Compound, Symmetry, System, Method, Result
ordered ZnSe0.8S0.2, "R3m, No. 160", "selenium antisite on the zinc site (SeZn), 3a site at x = 0, y = 0, z = 0.6, growth conditions giving the lowest defect formation energy", r²SCAN with HSE06 band edges, ΔEf(q = +2) with the Fermi energy at the VBM 1.00 eV; ΔEf(q = +1) with the Fermi energy at the VBM 1.21 eV; ΔEf(q = 0) with the Fermi energy at the VBM 1.81 eV; ΔEf(q = -1) with the Fermi energy at the VBM 3.75 eV; ΔEf(q = -2) with the Fermi energy at the VBM 5.39 eV
RbNaS, "P4/nmm, No. 129", sodium antisite on the rubidium site (NaRb), r²SCAN+rVV10 with HSE06 band edges, number of unpaired spins in charge state +1 1; number of unpaired spins in charge state 0 0.00